{"formula": "Sr4Te3Se", "sg": "Pm-3m", "xc": "PBEsol", "density [g/cm^3]": 4.875, "mean NN distance [Å]": 3.258, "unit-cell edge length a [Å]": 6.516, "⟨d⟩ from the Sr site to its 6 NNs [Å]": 3.258}
{"formula": "Sn2AuNi5", "sg": "Amm2, #38", "case": "uniaxially strained by -4.5% along [010]", "xc": "LAK", "calculated energy band gap [eV]": 0.00}
{"formula": "B3BiAsSb", "sg": "P3m1, #156", "xc": "PBEsol", "heat of formation [eV per atom]": 0.47}
{"formula": "tetragonal TiSrO3", "sg": "I4/mcm, #140", "case": "-3.6% biaxial strain in (001), no Poisson relaxation", "xc": "rigid-ion Morse (force field)", "remark": "doubtful", "elastic strain energy [meV per atom]": 42.38, "average in-plane stress (tensile positive) [GPa]": -17.30}
{"formula": "Zr2N2O", "sg": "P21/m", "case": "-1.5% biaxial strain in the (001) plane", "xc": "PBE", "atomic volume [Å^3/atom]": 12.7}
{"formula": "In8P7As", "sg": "Cm, #8", "xc": "PBE", "hole effective mass mh* harmonically averaged over directions [mₑ]": 0.069}
{"formula": "L21 InAu2La", "xc": "PBEsol", "density [g/cm^3]": 11.97, "mean NN distance [Å]": 3.078, "unit-cell edge length a [Å]": 7.109, "⟨d⟩ from the La site to its 8 NNs [Å]": 3.078}
{"formula": "YBr", "sg": "P-3m1", "xc": "vdW-DF-cx", "remark": "doubtful: the cell is unstable against strain in DFT", "elastic stiffness c44 [GPa]": 7.99, "Poisson's ratio (Hill)": 0.301}